Calculated properties

## V_O + S near the interface of a-SiO2 on a-InGaZnO4 (model 2), in the amorphous SiO2, 0.4 Å away from interface 1
HISS results
remark: one site in one model; a metastable level in HSE06; includes a wider rearrangement of the stack; the same calculation in HSE06 missed its lab check
(+3/+2) charge transition level above the VBM of amorphous InGaZnO4: 1.70 eV
(+2/+1) charge transition level above the VBM of amorphous InGaZnO4: 1.84 eV
(+1/0) charge transition level above the VBM of amorphous InGaZnO4: 1.24 eV

## O vacancy with added H near the amorphous Al2O3/amorphous InGaZnO4 interface, in the amorphous Al2O3, 5.1 Å away from interface 1
HSE06 results
remark: one site in one model; one charge is only metastable; the passivant doesn't stay bonded at the defect; this method missed its lab check
(+3/+1) charge transition level above the VBM of amorphous InGaZnO4: 2.75 eV